Crystal & System & Method & Remark & Result \\
\hline
C2 on the Si/Ti-terminated C54 TiSi$_2$(131) surface (a < b < c setting) & - & rev-vdW-DF2 & - & net QTAIM charge on the adsorbate -2.25 e; adsorption-induced work function change at a coverage of one adsorbate per 1.11 nm² 0.27 eV; maximum harmonic vibrational wavenumber of the adsorbate 1254 1/cm \\
CH$_3$ on the Al-terminated CuAl$_2$(001) slab (θ phase, initial N adatom density 8.2 per nm²) & supercell area of 1.46 nm² & rev-vdW-DF2 & the surface itself rearranges; the search may have missed a lower arrangement of the layer; may include a further rebuilding of the surface & net QTAIM charge on the adsorbate -0.82 e; ΔΦ$_{ads}$ -0.13 eV; maximum harmonic vibrational wavenumber of the adsorbate 3002 1/cm \\
SbI3 adsorbed on α-cristobalite SiO2(101) with 4.9 single silanols per nm² & coverage 0.61 per nm², intact & r²SCAN+rVV10 & - & net atoms-in-molecules (Bader) charge on the adsorbate 0.06 e; VL shift upon adsorption 0.12 eV \\
Ru(PhEt)(chd) adsorbed on Ru(0001) precovered with 3.8 NH per nm² & 1.59 nm² cell, PhEt: ethylbenzene, chd: 1,3-cyclohexadiene & rev-vdW-DF2 & - & net QTAIM charge on the adsorbate -0.19 e; ΔΦ$_{ads}$ -0.63 eV; maximum harmonic vibrational wavenumber of the adsorbate 3105 1/cm \\
benzaldehyde adsorbed on diamond(100)-(2×1), with one H on each dimer atom & molecular adsorption, coverage 0.99 nm⁻² & r²SCAN+rVV10 & - & net atoms-in-molecules (Bader) charge on the adsorbate -0.01 e; VL shift upon adsorption -0.10 eV \\
SiF2 adsorbed on Ir(111), with a quarter layer of O in fcc hollows (2×2) & coverage 0.98 per nm², intact & r²SCAN+rVV10 & a bond of the surface opens & net atoms-in-molecules (Bader) charge on the adsorbate 1.33 e; change in work function on adsorption (ΔΦ) 0.64 eV \\
HfCp(NMe2)3 adsorbed on chlorinated monoclinic HfO2(-111), with 2.3 terminal Cl and 6.9 bridging Cl per nm² & molecular adsorption, coverage 0.76 nm⁻² & r²SCAN+rVV10 & - & net atoms-in-molecules (Bader) charge on the adsorbate 0.03 e; VL shift upon adsorption -0.19 eV \\
CO adsorbed on bare NiSi(010), in the setting Pnma, whose b is the shortest axis & coverage 0.89 per nm², intact & r²SCAN+rVV10 & the thin slab distorts; the surface is metastable, as it has a lower form & net atoms-in-molecules (Bader) charge on the adsorbate -0.19 e; change in work function on adsorption (ΔΦ) 0.04 eV \\